DFT results

Pd₅Zn₂Si in Pbam, #55, (100) slab, 5.4 Å slab
functional: r2SCAN meta-GGA
nearest-neighbor distance averaged over all atoms: 2.450 Å
vertical distance between the film's topmost and bottommost nuclei: 4.399 Å
shortest interatomic distance d_min: 2.382 Å

InB₄Sb₅ in Cm, #8, Si_B (site 2 of 2), site fraction 1/12
functional: HSE06 hybrid DFT
DOS near EF (about ±0.4 eV): 0.147 states/eV per atom

CdAl₄Sb₃AsSe in Pm, #6
functional: DFT (PBEsol)
hole effective mass (harmonic mean over directions): 0.210 mₑ
median optical transition energy: 3.682 eV
excess enthalpy over a mechanical mixture of R3m CdAl₄As₄Se and R3m CdAl₄Sb₄Se: 13.42 meV atom⁻¹

wurtz-stannite MgCu₂SiS₄, Mo_Si, site fraction 1/4
functional: r2SCAN+rVV10
substitution energy: 1.5 eV

La₂NiPtPd₄B in I4mm, #107
functional: r2SCAN meta-GGA
volume per atom: 17 A^3/atom

Cd2SeTe in Pm, neutral Cu interstitial, 24-atom cell
functional: HSE06 hybrid DFT
calculated largest eigenvalue gap in the neighborhood of the Fermi level: 0.825 eV
calculated energy gap between occupied and unoccupied states: 0.000 eV

HfZr₂Se₂Te₄ in P1, #1, I_Te (site 1 of 4), site fraction 1/16
functional: HISS
DOS near EF (about ±0.4 eV): 0.217 states/eV per atom

AgC₄NH₃I in P1̄, #2, Ga_C (site 3 of 4), site fraction 1/16
functional: HSE06+D3(BJ)
remark: doubtful: it includes the strain energy of another functional's geometry
substitution energy: 2.6 eV

Sc₄RhPt₂Zn in R3̄m, #166
functional: DFT-LDA
remark: doubtful: it includes the strain energy of another functional's geometry
formation energy from the elements: -1.0 eV per atom

Mg₆Ga₅Al in Immm, #71
functional: rMS-RPBEl
DOS near EF (about ±0.4 eV): 0.344 states/eV per atom

Ge3Si in Pmmn
functional: HSE06 hybrid DFT
calculated largest eigenvalue gap in the neighborhood of the Fermi level: 0.915 eV
calculated energy gap between occupied and unoccupied states: 0.915 eV

MgBeSn₂P₄ in I4̄, #82, Zn_Mg, site fraction 1/4
functional: DD-RSH-CAM
calculated largest eigenvalue gap in the neighborhood of the Fermi level: 1.880 eV
calculated energy gap between occupied and unoccupied states: 1.880 eV

PdZnF₄ in I4̄, #82, Va_Pd⁰, 24 atoms per supercell
functional: DFT (PBEsol)
average outward relaxation of the first-neighbor shell around the defect: -0.122 Å
max. displacement of host atoms: 0.886 Å

Ba₃SrBi₂S in Immm, #71
functional: HSE06 hybrid DFT
calculated Eg: 1.0 eV

FeNi5Ga2 in I4/mmm, (100) surface, 5.5 Å film
functional: DFT (PBEsol)
DOS near EF (about ±0.2 eV): 0.861 states/eV per atom
near-EF spin polarization: -48.40 %
largest local spin magnetic moment μ_spin: 3.067 μB

Sn3Te4 in R-3m, neutral Te-on-Sn antisite (site 2 of 2), 28-atom cell, Sn-rich
functional: rVV10
remark: doubtful
formation energy: 1.1 eV

La3PbC in R-3m, Bi substituting for Pb, 1 in 7
functional: r2SCAN meta-GGA
unit-cell parameter a: 7.408 Å
c: 9.073 Å
mean dopant–neighbour distance over the 12 closest atoms: 3.722 Å
relative change in mean atomic volume: -0.121 %

La₃Pt₄Zn₄ in C2/m, #12, Va_La⁰ (12-fold site), 33 atoms per supercell
functional: r2SCAN meta-GGA
average outward relaxation of the first-neighbor shell around the defect: -0.088 Å
max. displacement of host atoms: 0.287 Å

hexagonal diamond Si in P63/mmc, (10-11) surface, 10.3 Å film, hydrogen-capped
functional: HSE06 hybrid DFT
electron affinity χ: 3.6 eV

HfNiSi₃ in Cmmm, #65, (010) slab, 10.1 Å slab
functional: optPBE-vdW
work function φ: 5.5 eV

PrCu₂Sn₂ in P4/nmm, #129
functional: DFT (PBEsol)
unit-cell parameter a: 4.389 Å
c: 10.58 Å
theoretical density: 8.236 g/cm^3
nearest-neighbor distance averaged over all atoms: 2.705 Å
shortest interatomic distance d_min: 2.498 Å
expt.: a = 4.435, c = 10.469 Å (CaBe2Ge2 type)

InCoF6 in R-3, Zn substituting for In, 1 in 4
functional: DFT-LDA
DOS near EF (about ±0.4 eV): 0.683 states/eV per atom
near-EF spin polarization: -46.10 %
net spin magnetic moment per cell: 15.14 μB
largest local spin magnetic moment μ_spin: 3.042 μB

VPt2Pd6 in Fmmm, (100) surface, 5.8 Å film
functional: HSE06 hybrid DFT
remark: doubtful: it includes the strain energy of another functional's geometry
surface energy: 1.7 J m-2

PtPd₆Au₂ in C2/m, #12
functional: EAM (force field)
GH: 45.14 GPa
Young's modulus (Voigt–Reuss–Hill average): 125.0 GPa
Poisson's ratio (Hill): 0.385
longitudinal sound speed in the polycrystalline material: 4.024 km/s
transverse sound velocity vt of the polycrystalline aggregate: 1.740 km/s
Debye temperature ΘD from the average sound velocity: 236.3 K

mu-Ta₆Fe₇
functional: r2SCAN meta-GGA
unit-cell parameter a: 4.883 Å
c: 26.92 Å
theoretical density: 13.23 g/cm^3
nearest-neighbor distance averaged over all atoms: 2.571 Å
shortest interatomic distance d_min: 2.429 Å
expt.: a = 4.911, c = 26.98 Å (Fe7W6 type, X-ray diffraction)

InAlS2Se in Cmc21, sheet, 1 layer
functional: HSE12
calculated Eg: 3.4 eV

K₄InBr₅ in I4/m, #87
functional: HSE06 hybrid DFT
unit-cell parameter a: 10.56 Å
c: 6.666 Å
theoretical density: 2.997 g/cm^3
nearest-neighbor distance averaged over all atoms: 3.327 Å
shortest interatomic distance d_min: 3.325 Å

Cs₂AgAuTe₂ in P6̄m2, #187, (112̄0) slab, 9.5 Å slab
functional: revTPSS
ionization potential: 4.0 eV

Tl4ZrS4 in C2/m, Zn substituting for Tl (4-fold site), 1 in 12
functional: r2SCAN meta-GGA
calculated energy gap between occupied and unoccupied states: 0.000 eV

YRhIn in P6̄2m, #189, (101̄0) slab, 6.4 Å slab
functional: r2SCAN meta-GGA
remark: doubtful
DOS near EF (about ±0.2 eV): 0.651 states/eV per atom

Ga₆NP₃As₂ in P1, #1
functional: r2SCAN0
calculated largest eigenvalue gap in the neighborhood of the Fermi level: 0.756 eV
calculated energy gap between occupied and unoccupied states: 0.756 eV

In5Ga2As3Sb4 in Cm, neutral Sb-on-In antisite (site 5 of 5), 42-atom cell, from the pure elements
functional: mBEEF
remark: doubtful: it includes the strain energy of another functional's geometry
formation energy: 1.5 eV